DFT results

formula & space group & case & theory & largest spin moment on one atom [μB] \\
\hline
CaGd$_2$OS$_3$ & Pnma & - & PBE+U & 6.860 \\
AgCr$_2$F$_{12}$Li$_3$ & P$\bar{3}$ & - & PBE+U & 2.060 \\
CaF$_4$Mn & I4/mcm & under biaxial strain of -2.4% in the (001) plane & PBEsol+U & 4.728 \\
CaCrNbO$_6$Pb & F$\bar{4}$3m & - & DFT-PBEsol & 2.499 \\